formula; case; theory; remark; initial-state adsorption energy Ead (negative for binding) [eV]; ΔE (separated reactants → separated products) [eV]; reaction energy from separated reactants to adsorbed products [eV]; E_des of the gaseous product [eV]
amorphous SiO2 with 1.4 free OH per nm²; etch step (*O)3Si(OH) + HF(g) → (*O)3SiF + H2O(g) (HF replacing OH), at the Si that starts bonded to O at 1.62, O at 1.63, O at 1.65 and O at 1.66 Å, whose 1.62 Å bond breaks, 1.45 nm² cell; HSE06-D3(BJ)//r²SCAN+rVV10 with a CCSD(T) cluster correction; "not checked against measurements; one patch of a glass that a learned potential made; one site of one small amorphous model; the surface is metastable, as it has a lower form"; -0.39; -0.39; -0.42; 0.03